Calculated properties

calcite LuBO3 (space group R-3c) by DFT (r2SCAN) → electron effective mass for density of states calculations 0.48 m₀, hole density-of-states effective mass 3.50 m₀, minimum interband spacing to the next-higher band over near-edge electron states 1.18 eV, electron effective mass in the lightest direction 0.46 m₀, m*e along the heaviest axis 0.50 m₀, energy of the lowest opposite-spin conduction state above the conduction band minimum 0.00 eV
ZnIn2SnP4 (space group I-42m) by DFT (r2SCAN) → average volume per atom 24.2 A^3/atom
Pt2ZnGa2 (space group P-3m1) by r2SCAN+rVV10 → net magnetization 0.00 Bohr magnetons per atom
Cu2SiTe4Zn (space group I-4), temperature: 300 by DFT (r2SCAN) → lattice thermal conductivity along [001] at room temperature obtained by solving the BTE with r2SCAN force constants 7.81 W/m-K
(100) Hf2Zn3 surface (space group Cmcm) by DFT (r2SCAN) → E_surf 1.89 J/m2
Ga2S5 (space group C2/c) by derived from a calculation of effective masses (r2SCAN on HSE06+D3's structure, without spin-orbit coupling) → r²SCAN intralayer electron mass anisotropy ratio (heaviest/lightest direction) 6.82, smallest electron effective mass parallel to the layers from r²SCAN 0.22 m₀
AlInN2 (space group P3m1), temperature: 300, mass of: In, mass: 69.7 by Boltzmann equation in r2SCAN, with In's mass set to 69.7 → relative coherence contribution to the lattice thermal conductivity at room temperature (BTE, r2SCAN, one element's mass changed) 0.00 %, r2SCAN BTE 4ph share of heat-carrying phonon scattering at room temperature with mass substitution on one element 4.0 %, mean free path above which phonons carry half of the heat at room temperature (Boltzmann transport equation, r²SCAN, altered mass for one element) 218.7 nm, a-axis lattice thermal conductivity κ_lat at room temperature with mass substitution on one element (r2SCAN, phonon BTE) 103.87 W/m-K, phonon thermal conductivity along the b axis at room temperature from r²SCAN Boltzmann transport calculations with the mass of one atomic species modified 103.87 W/m-K, r²SCAN Boltzmann transport lattice thermal conductivity κ_lat along c at room temperature with an artificial mass for one element 74.68 W/m-K
FeN2Sr (space group P-1) by DFT (r2SCAN) → net magnetization 0.00 Bohr magnetons per atom
BaBi2Ga (space group Cmcm) by DFT (r2SCAN) → average volume per atom 34.9 A^3/atom
(110) K2MgS2 surface (space group Ibam) by DFT (r2SCAN) → E_surf 0.34 J/m2
Ba2Lu2O5 (space group Ima2) by r2SCAN, of the electrons alone, at long wavelengths → linear birefringence 0.010, index of refraction 1.947
C2GaV5 (space group P63/mmc) by r2SCAN+rVV10 → ρ 6.25 g/cm³, formation energy with respect to competing phases 83 meV per atom, E_coh 5.85 eV/atom, Fermi-level density of states 0.70 per eV per atom